Formula & Symmetry & System & Method & Remark & Result \\
\hline
ordered CdS$_{0.5}$Se$_{0.5}$(11$\bar{2}$0) surface & P3m1 & 8.6 Å thick & revTPSS & doubtful: it includes the strain energy of another functional's geometry & E$_{surf}$ 0.26 J/m2 \\
Pt$_3$PdSi$_2$ & C222 & neutral Pt vacancy defect (site 2 of 3), 24 atoms per supercell, pure elements as reference & PBE & - & ΔE$_f$ 1.73 eV \\
Be$_2$PI & R3m & two-dimensional (2D) nanosheet, 2L & HSE06 & - & computed E$_g$^dir 2.328 eV \\
MgSeO4 & Cmcm & - & MACE-MPA-0 (machine-learned potential) & - & volume per atom 12.8 Å3/atom \\
Fe$_3$NiS$_4$ & - & two-dimensional (2D) nanosheet & PBE & doubtful & work function Φ 4.54 eV \\
PtNiSi$_2$ & Pmc2$_1$ & Cu-on-Ni substitution, 1 in every 8 substituted & r2SCAN & - & density of electronic states g(E) within roughly 0.4 eV on either side of the Fermi level 0.252 states/eV per atom \\
ordered In$_{0.25}$Ga$_{0.75}$As$_{0.5}$Sb$_{0.5}$ & Cm & - & PBEsol & - & compression modulus 56 GPa \\
niobium monophosphide (NbP) & I4$_1$md & (110) slab, 3.5 Å thick & r2SCAN & - & E$_{surf}$ 2.17 J/m2 \\
ordered Sb$_2$Se$_{2.5}$S$_{0.5}$ & - & two-dimensional (2D) nanosheet & PBEsol+D3(BJ) & - & CBM depth below vacuum 4.59 eV \\
ε-FeSi & P213 & - & r2SCAN & - & volume per atom 10.7 Å3/atom \\
Sc2PBr3 & P4/mmm & - & LDA & - & density of electronic states g(E) within roughly 0.4 eV on either side of the Fermi level 0.354 states/eV per atom; Hill-averaged shear modulus G$_H$ 38.73 GPa; E$_{Hill}$ 97.50 GPa; elastic stiffness constant C$_{11}$ 153.3 GPa; elastic stiffness constant C$_{12}$ 26.23 GPa; elastic stiffness constant C$_{13}$ 12.90 GPa \\
Mg$_4$CdZnO$_6$ & P2/m & neutral O vacancy defect (site 3 of 4), 24-atom simulation cell & HSE06@PBE & - & computed largest gap near E$_F$ 1.805 eV; computed occupied-unoccupied gap 1.107 eV \\